| formula | space group | system | method | result |
|---|---|---|---|---|
| orthorhombic Ga4NiMg | Cmcm, no. 63 | - | r²SCAN | net magnetic moment μ 0.00 Bohr magnetons per atom |
| orthorhombic ZrLaO2N | Pnma, no. 62 | - | r²SCAN | modulus of rigidity 94 GPa; modulus of elasticity 240 GPa |
| tetragonal Hf3Te2 | I4/mmm, no. 139 | - | r2SCAN+rVV10, quasi-harmonic to first order | average Grüneisen parameter at 300 K (r2SCAN) 0.78 |
| zinc-blende magnesium selenide | F-43m, no. 216 | temperature: 300 | Boltzmann equation in PBEsol | directionally averaged lattice thermal conductivity κ_l at 300 K from the phonon BTE with PBEsol force constants 18.25 W/m-K; smallest eigenvalue of κ_lat (PBEsol, phonon BTE, T = 300 K) 18.25 W/m-K; ratio of κ_ph in the most conductive direction to that in the least conductive (300 K, Boltzmann equation, PBEsol) 1.00; average fractional linewidth Γ/ω at T = 300 K from the phonon BTE with PBEsol force constants 0.80 %; fraction of lattice thermal conductivity due to wave-like tunneling at 300 K from the Boltzmann transport equation with PBEsol 1.00 % |
| orthorhombic Ga2Ca2O5 | Ima2, no. 46 | - | r²SCAN | cell volume per atom 12.1 A^3/atom |
| orthorhombic AlYC | Cmcm, no. 63 | (110) face | r²SCAN | γ_surf 1.40 J/m2 |
| rhombohedral Sb4Se3 | R-3m, no. 166 | - | r2SCAN+rVV10 | E_f -0.18 eV per atom |
| orthorhombic Sc8Ni2BaO15 | Cmc21, no. 36 | - | r2SCAN+U | E_f -3.45 eV per atom |
| tetragonal ordered Zr0.2Ti0.8C | I4/m, no. 87 | spin-restricted | r²SCAN | volumetric mass density 5.29 g/cc; atomisation energy per atom 7.18 eV per atom; electronic DOS g(E_F) 0.131 per eV per atom |
| tetragonal Sn2Rh2Sc | P4/nmm, no. 129 | - | r2SCAN, from the Fermi surface | average plasma frequency 3.87 eV |
| La5Zn2O2 | Ima2 | - | r2SCAN+rVV10, with independent particles | film k at 193 nm 1.33; 193 nm refractive index (RI) of the film 1.26 |
| wurtzite aluminum phosphide | P63mc, no. 186 | - | r²SCAN | net magnetic moment μ 0.00 Bohr magnetons per atom |